Relaxed structures from a DFT study of the reaction N-H* + Sn(NMe2)4 → N-Sn(NMe2)3* + HNMe2 (first ligand exchange) on Si(100)-(2×1), with one NH2 and one H on each dimer, and every NH2 on the same side of the row

They can include metastable forms, forms that only their symmetry keeps from distorting, and reference structures, such as a clean host or a free molecule. Many lattices were held, and may come from another functional. Learned potentials proposed many of the starting structures, and made any amorphous part.

A slab (6 C, 45 H, 7 N, 56 Si and 1 Sn atoms), relaxed in r2SCAN+rVV10 with the first 32 atoms held:
115
Lattice="10.8715 0 0 0 10.8715 0 0 0 30" pbc="T T F"
H 0.806 0.806 6.005
H 6.239 0.804 6
H 1.912 1.912 6.005
H 7.35 1.914 6
H 3.524 3.524 6.005
H 8.957 3.522 6
H 4.63 4.63 6.005
H 10.068 4.632 6
H 0.804 6.239 6
H 6.242 6.242 6.005
H 7.348 7.348 6.005
H 1.914 7.35 6
H 3.522 8.957 6
H 8.959 8.959 6.005
H 4.632 10.068 6
H 10.066 10.066 6.005
Si 0 0 6.928
Si 5.436 0 6.928
Si 2.718 2.718 6.928
Si 8.154 2.718 6.928
Si 0 5.436 6.928
Si 5.436 5.436 6.928
Si 2.718 8.154 6.928
Si 8.154 8.154 6.928
Si 4.077 1.359 8.287
Si 9.513 1.359 8.287
Si 1.359 4.077 8.287
Si 6.795 4.077 8.287
Si 4.077 6.795 8.287
Si 9.513 6.795 8.287
Si 1.359 9.513 8.287
Si 6.795 9.513 8.287
Si 8.128 0.023 9.644
Si 5.459 2.695 9.638
Si 10.848 2.741 9.643
Si 8.177 5.412 9.642
Si 2.695 5.461 9.644
Si 0.024 8.129 9.637
Si 5.414 8.177 9.644
Si 2.739 10.85 9.643
Si 1.358 1.36 10.92
Si 4.082 4.077 10.912
Si 6.797 6.792 10.918
Si 9.511 9.504 10.91
Si 6.789 1.362 11.082
Si 9.511 4.076 11.081
Si 1.358 6.801 11.081
Si 4.077 9.514 11.081
Si 2.728 2.72 12.227
Si 5.442 5.429 12.235
Si 8.163 8.143 12.235
Si 10.87 10.857 12.224
Si 5.434 -0.001 12.484
Si 8.152 2.713 12.48
Si 0.007 5.431 12.473
Si 2.725 8.154 12.482
Si 9.581 1.267 13.705
Si 3.999 1.439 13.73
Si 1.457 4.016 13.708
Si 6.721 4.145 13.733
Si 4.165 6.722 13.72
Si 9.452 6.861 13.726
Si 6.883 9.441 13.714
Si 1.286 9.588 13.723
Si 2.184 0.533 14.935
Si 0.468 2.253 14.919
Si 7.646 5.946 14.938
Si 10.362 8.669 14.93
Si 4.923 3.228 14.952
Si 3.236 4.957 14.978
Si 5.949 7.673 14.96
Si 8.638 10.383 14.978
H 2.589 0.13 16.315
H 9.975 3.468 16.33
H 8.026 5.566 16.34
H 10.748 8.285 16.329
N 10.738 2.806 16.447
H 5.298 2.851 16.352
N 8.062 10.821 16.55
N 2.951 5.503 16.609
N 5.62 8.2 16.596
H 2.445 6.379 16.683
H 5.067 9.049 16.666
H 7.495 10.118 17.013
H 8.683 0.395 17.221
H 5.204 7.496 17.197
H 2.559 4.85 17.286
H 0.052 5.383 17.617
H 8.177 2.786 17.738
H 3.653 0.904 18.153
H 1.908 9.967 18.152
Sn 0.262 2.45 18.389
C 0.321 5.43 18.677
N 1.654 1.084 18.831
H 3.222 2.483 18.833
C 8.163 2.461 18.783
H 0.973 6.307 18.811
H 0.295 10.354 18.77
C 3.059 1.406 18.936
H 7.275 1.825 18.902
C 1.362 10.543 18.917
N 9.364 1.7 19.104
N 1.03 4.224 19.079
H 10.276 5.618 19.261
H 8.024 3.347 19.426
H 3.468 1.093 19.91
H 1.647 10.136 19.901
C 9.348 1.241 20.484
C 1.409 4.267 20.483
H 8.516 0.539 20.635
H 10.276 0.716 20.727
H 2.135 5.075 20.651
H 1.882 3.328 20.782
H 9.219 2.059 21.213
H 0.555 4.45 21.158

A slab (6 C, 45 H, 7 N, 56 Si and 1 Sn atoms), relaxed in r2SCAN+rVV10 with the first 32 atoms held:
115
Lattice="10.8715 0 0 0 10.8715 0 0 0 30" pbc="T T F"
H 0.806 0.806 6.005
H 6.239 0.804 6
H 1.912 1.912 6.005
H 7.35 1.914 6
H 3.524 3.524 6.005
H 8.957 3.522 6
H 4.63 4.63 6.005
H 10.068 4.632 6
H 0.804 6.239 6
H 6.242 6.242 6.005
H 7.348 7.348 6.005
H 1.914 7.35 6
H 3.522 8.957 6
H 8.959 8.959 6.005
H 4.632 10.068 6
H 10.066 10.066 6.005
Si 0 0 6.928
Si 5.436 0 6.928
Si 2.718 2.718 6.928
Si 8.154 2.718 6.928
Si 0 5.436 6.928
Si 5.436 5.436 6.928
Si 2.718 8.154 6.928
Si 8.154 8.154 6.928
Si 4.077 1.359 8.287
Si 9.513 1.359 8.287
Si 1.359 4.077 8.287
Si 6.795 4.077 8.287
Si 4.077 6.795 8.287
Si 9.513 6.795 8.287
Si 1.359 9.513 8.287
Si 6.795 9.513 8.287
Si 8.128 0.023 9.643
Si 5.455 2.697 9.64
Si 10.85 2.74 9.643
Si 8.178 5.413 9.641
Si 2.694 5.46 9.644
Si 0.025 8.126 9.638
Si 5.412 8.179 9.642
Si 2.74 10.851 9.643
Si 1.362 1.363 10.922
Si 4.073 4.075 10.919
Si 6.796 6.797 10.913
Si 9.512 9.503 10.906
Si 6.787 1.36 11.079
Si 9.517 4.078 11.079
Si 1.358 6.796 11.084
Si 4.075 9.514 11.082
Si 2.718 2.722 12.247
Si 5.439 5.436 12.225
Si 8.162 8.145 12.231
Si 0.006 10.853 12.218
Si 5.432 0 12.485
Si 8.156 2.714 12.467
Si 0.013 5.425 12.485
Si 2.725 8.15 12.483
Si 9.589 1.267 13.687
Si 4.003 1.438 13.74
Si 1.453 4.012 13.747
Si 6.724 4.15 13.707
Si 4.167 6.722 13.72
Si 9.45 6.863 13.72
Si 6.882 9.442 13.712
Si 1.284 9.581 13.724
Si 2.189 0.517 14.942
Si 0.46 2.231 14.946
Si 4.942 3.236 14.939
Si 7.644 5.944 14.923
Si 10.353 8.668 14.929
Si 3.243 4.966 14.995
Si 5.955 7.671 14.956
Si 8.634 10.396 14.966
H 2.572 0.108 16.334
H 5.385 2.852 16.313
H 9.701 3.048 16.34
H 8.013 5.553 16.322
H 10.742 8.272 16.323
N 8.056 0.018 16.524
N 10.63 2.654 16.476
N 2.957 5.53 16.617
N 5.642 8.19 16.597
H 2.493 6.429 16.681
H 5.097 9.042 16.679
H 7.509 10.201 17.03
H 8.686 0.498 17.158
H 5.226 7.485 17.199
H 2.955 2.358 17.252
H 2.553 4.896 17.31
H 0.155 10.779 17.396
H 9.557 5.824 18.166
C 3.142 2.633 18.295
H 4.076 3.211 18.315
Sn 0.155 2.741 18.457
H 7.852 4.026 18.491
C 0.112 10.605 18.475
H 10.314 9.749 18.641
N 2.051 3.446 18.815
H 1.121 10.307 18.811
H 3.314 1.704 18.866
H 0.239 5.687 19.014
C 10.04 5.48 19.097
N 10.471 0.906 19.163
C 8.387 3.753 19.417
N 9.806 4.07 19.374
H 8.238 2.683 19.592
H 9.642 6.094 19.917
C 2.31 3.849 20.193
H 7.907 4.299 20.241
H 3.19 4.506 20.222
C 10.448 0.724 20.604
H 1.459 4.399 20.601
H 2.515 2.994 20.86
H 9.775 10.765 20.864
H 0.566 0.483 21.03
H 10.074 1.625 21.1

A slab (6 C, 45 H, 7 N, 56 Si and 1 Sn atoms), relaxed in r2SCAN+rVV10 with the first 32 atoms held:
115
Lattice="10.8715 0 0 0 10.8715 0 0 0 30" pbc="T T F"
H 0.806 0.806 6.006
H 6.239 0.804 6
H 1.912 1.912 6.006
H 7.35 1.914 6
H 3.524 3.524 6.006
H 8.957 3.522 6
H 4.63 4.63 6.006
H 10.068 4.632 6
H 0.804 6.239 6
H 6.242 6.242 6.006
H 7.348 7.348 6.006
H 1.914 7.35 6
H 3.522 8.957 6
H 8.959 8.959 6.006
H 4.632 10.068 6
H 10.066 10.066 6.006
Si 0 0 6.928
Si 5.436 0 6.928
Si 2.718 2.718 6.928
Si 8.154 2.718 6.928
Si 0 5.436 6.928
Si 5.436 5.436 6.928
Si 2.718 8.154 6.928
Si 8.154 8.154 6.928
Si 4.077 1.359 8.287
Si 9.513 1.359 8.287
Si 1.359 4.077 8.287
Si 6.795 4.077 8.287
Si 4.077 6.795 8.287
Si 9.513 6.795 8.287
Si 1.359 9.513 8.287
Si 6.795 9.513 8.287
Si 8.129 0.021 9.645
Si 5.458 2.688 9.64
Si 10.849 2.743 9.642
Si 8.175 5.422 9.642
Si 2.695 5.458 9.642
Si 0.015 8.131 9.645
Si 5.415 8.179 9.646
Si 2.75 10.848 9.637
Si 1.374 1.363 10.903
Si 4.075 4.068 10.912
Si 6.801 6.806 10.927
Si 9.5 9.506 10.928
Si 6.786 1.35 11.084
Si 9.509 4.083 11.073
Si 1.356 6.796 11.077
Si 4.081 9.518 11.086
Si 2.721 2.714 12.242
Si 5.451 5.415 12.214
Si 0.03 10.859 12.202
Si 8.142 8.163 12.28
Si 8.154 2.713 12.459
Si 0.001 5.434 12.476
Si 2.722 8.151 12.471
Si 5.438 10.864 12.508
Si 9.618 1.288 13.651
Si 4.001 1.433 13.743
Si 1.434 4.009 13.723
Si 6.729 4.14 13.717
Si 4.165 6.707 13.678
Si 9.444 6.857 13.738
Si 1.29 9.582 13.718
Si 6.852 9.44 13.802
Si 2.193 0.508 14.94
Si 4.925 3.239 14.94
Si 3.23 4.96 14.944
Si 7.637 5.937 14.931
Si 10.351 8.678 14.925
Si 8.674 10.436 14.936
Si 0.5 2.226 14.954
Si 5.886 7.632 14.99
H 2.53 0.138 16.35
H 5.301 2.892 16.348
H 8.008 5.524 16.325
H 10.745 8.328 16.329
N 8.386 0.326 16.471
H 8.83 1.241 16.49
N 5.237 7.991 16.541
N 0.17 2.719 16.595
N 2.926 5.515 16.578
H 2.371 6.362 16.642
H 10.472 3.542 16.745
H 5.617 0.453 17.013
H 4.703 7.25 16.984
H 2.525 4.821 17.201
H 5.726 8.582 17.219
H 10.867 2.034 17.321
H 4.307 10.422 17.78
H 9.308 7.155 17.926
C 5.253 0.072 17.972
H 8.161 2.667 17.988
Sn 8.184 10.548 18.378
H 7.682 7.586 18.481
H 0.34 8.6 18.527
N 6.219 10.014 18.545
H 5.039 0.932 18.629
C 8.74 7.598 18.76
C 8.373 2.592 19.059
N 9.183 8.942 19.075
H 9.094 3.384 19.31
C 10.604 9.019 19.346
N 8.921 1.288 19.402
H 0.046 10.057 19.496
H 7.438 2.825 19.597
H 8.865 6.937 19.632
H 4.854 8.87 19.658
C 5.762 9.471 19.815
H 10.851 8.458 20.261
H 6.524 8.823 20.255
H 5.51 10.253 20.551
C 9.107 1.157 20.838
H 9.465 0.157 21.093
H 9.856 1.882 21.187
H 8.183 1.344 21.412

A slab (6 C, 45 H, 7 N, 56 Si and 1 Sn atoms), relaxed in r2SCAN+rVV10 with the first 32 atoms held:
115
Lattice="10.8715 0 0 0 10.8715 0 0 0 30" pbc="T T F"
H 0.806 0.806 6.006
H 6.239 0.804 6
H 1.912 1.912 6.006
H 7.35 1.914 6
H 3.524 3.524 6.006
H 8.957 3.522 6
H 4.63 4.63 6.006
H 10.068 4.632 6
H 0.804 6.239 6
H 6.242 6.242 6.006
H 7.348 7.348 6.006
H 1.914 7.35 6
H 3.522 8.957 6
H 8.959 8.959 6.006
H 4.632 10.068 6
H 10.066 10.066 6.006
Si 0 0 6.928
Si 5.436 0 6.928
Si 2.718 2.718 6.928
Si 8.154 2.718 6.928
Si 0 5.436 6.928
Si 5.436 5.436 6.928
Si 2.718 8.154 6.928
Si 8.154 8.154 6.928
Si 4.077 1.359 8.287
Si 9.513 1.359 8.287
Si 1.359 4.077 8.287
Si 6.795 4.077 8.287
Si 4.077 6.795 8.287
Si 9.513 6.795 8.287
Si 1.359 9.513 8.287
Si 6.795 9.513 8.287
Si 8.131 0.025 9.644
Si 5.463 2.696 9.639
Si 10.848 2.739 9.643
Si 8.175 5.411 9.643
Si 2.696 5.461 9.641
Si 0.023 8.134 9.642
Si 5.415 8.175 9.642
Si 2.739 10.847 9.643
Si 1.358 1.357 10.919
Si 4.088 4.083 10.909
Si 6.794 6.793 10.92
Si 9.516 9.518 10.919
Si 6.797 1.364 11.082
Si 9.507 4.069 11.08
Si 1.36 6.798 11.077
Si 4.078 9.51 11.079
Si 0.001 0.001 12.247
Si 2.74 2.712 12.212
Si 5.44 5.432 12.245
Si 8.165 8.146 12.227
Si 5.44 -0.001 12.474
Si 8.157 2.711 12.495
Si 0.006 5.424 12.462
Si 2.728 8.145 12.48
Si 4.012 1.437 13.718
Si 1.455 3.996 13.682
Si 6.723 4.148 13.739
Si 4.153 6.715 13.737
Si 9.452 6.857 13.71
Si 6.875 9.437 13.706
Si 1.296 9.577 13.72
Si 9.58 1.271 13.75
Si 2.2 0.524 14.913
Si 0.487 2.257 14.946
Si 4.923 3.226 14.949
Si 7.65 5.956 14.931
Si 10.367 8.655 14.914
Si 3.214 4.937 14.982
Si 5.951 7.67 14.954
Si 8.638 10.354 14.969
H 2.634 0.141 16.295
H 5.303 2.841 16.345
H 8.031 5.621 16.337
H 10.737 8.268 16.315
H 0.272 3.973 16.446
N 0.079 2.974 16.473
N 2.878 5.438 16.618
N 5.654 8.202 16.597
N 8.132 10.768 16.577
H 2.407 6.328 16.728
H 5.066 9.025 16.679
H 7.523 10.079 17.009
H 8.904 0.116 17.207
H 5.294 7.489 17.223
H 2.49 4.768 17.283
H 8.297 3.477 17.415
H 2.935 2.135 17.751
H 1.628 10.708 18.058
Sn 0.027 2.48 18.428
C 8.105 3.53 18.49
H 0.537 9.407 18.541
N 10.574 0.457 18.648
C 3.005 2.588 18.747
H 3.865 3.272 18.729
H 7.564 4.467 18.686
H 7.43 2.697 18.754
C 0.847 10.437 18.77
N 1.792 3.331 19.054
N 9.351 3.506 19.239
H 9.193 9.954 19.422
H 8.679 0.773 19.518
H 3.235 1.788 19.471
C 9.541 0.108 19.616
H 1.285 10.433 19.783
C 1.87 3.998 20.341
H 2.734 4.678 20.345
H 0.975 4.602 20.509
H 9.889 0.142 20.662
C 9.123 3.474 20.67
H 8.461 2.648 20.984
H 8.647 4.409 20.999
H 1.996 3.31 21.195
H 10.063 3.372 21.222
